Simulation summary

| compound | case | theory | result |
|---|---|---|---|
| gaseous Cu(P(CH2)(CH3)2)(acac) | acac: acetylacetonate | ωB97X-D3(BJ) | dipole moment 2.29 D |
| gaseous Os(C10H22N2)O2 (C10H22N2 has SMILES CC(C)(C)[N-]CC[N-]C(C)(C)C) | from the crystal with space group Pbcn, 4 formula units per primitive cell | rev-vdW-DF2 | dipole moment 4.81 D; lowest harmonic vibrational frequency 28 1/cm; average Os-O bond distance 1.743 Å; average Os-N bond distance 1.905 Å |
| gaseous SiCl2(CH3)(N(CH3)2) | - | ωB97X-D3(BJ) | dipole moment 2.75 D |
| gaseous CoCl2(thf) | name: dichloro(tetrahydrofuran)cobalt | ωB97M-V without VV10//ωB97X-D3(BJ) | dipole moment 6.87 D |